{"compound": "interstitial H in a stack of monoclinic HfO2(001) sandwiched between TiN(111) electrodes", "system": "depth in electrode 2.8 Å (from interface 1), sheet density 6.3×10¹³ cm⁻²", "method": "LAK", "remark": "one site in one model; not checked against measurements", "formation energy at the electrode's Fermi level (against H2 molecules) [eV]": 2.35}